Within SevenNet-0 (machine-learned potential), AgAu3O4 (P1) is found to have a transverse acoustic velocity vT in polycrystalline form of 1.114 km/s and a Debye characteristic temperature from elastic data of 146.3 K.
Within PET-OMat-S (machine-learned potential), MgGa2Se3Te (P1, #1) (P1 ordering, 42% unlike pairs) is found to have a transverse acoustic velocity vT in polycrystalline form of 1.956 km/s and a Debye characteristic temperature from elastic data of 212.7 K.
Within HSE06, MoVPt2S8 (P2) (on the lattice of MoVPt2Se8) (remark: doubtful) is found to have a highest spin moment of any atom of 1.703 Bohr magnetons.
Within PET-MAD-S 1.6 (machine-learned potential), BaPdSn2 (Cmcm, #63) is found to have a ΔHf of -0.76 eV/atom.
SnSeO5 (C2/c, #15) (under an applied pressure of 1.5 GPa) was studied in PBEsol, where its conduction-band effective mass equals 0.46 mₑ.
Ni4Ag3 (I4/mmm, #139) was studied in PBEsol+SOC, where its DOS within ~0.2 eV of EF equals 1.201 states/eV per atom, its highest spin moment of any atom equals 0.528 Bohr magnetons and its magnitude of the largest atomic orbital magnetic moment equals 0.059 Bohr magnetons.
dibismuth tetroxide (P4_2/mnm, #136) was studied in r2SCAN, where its calculated energy gap equals 0.00 eV. In the lab, BiO2 (monoclinic, C2/c) shows an optical gap of 2.0 eV (powder, UV-Vis diffuse reflectance).
Within r2SCAN, Fe3Co3Pt2 (Fmmm, #69) (biaxial ε∥ = -0.75%, (010) plane) (remark: doubtful: it relaxed to a cell whose proportions differ from the given one's by over 8%) is found to have a magnetic moment of 1.96 Bohr magnetons per atom.
LaSc2Si4 (Immm) was studied in SG4, where its calculated energy gap equals 0.00 eV.
NS3F (Pc) was studied in PET-MAD-S 1.6+D3(BJ) (machine-learned potential), where its ΔHf equals -0.19 eV/atom.
Within BEEF-vdW, HfTiVSe6 (Cm, #8) (+3% axial strain in the [010] direction) is found to have a calculated energy gap of 0.00 eV.
Within WC, MgBeCd2Te4 (P3m1, #156) is found to have a calculated energy gap of 1.19 eV.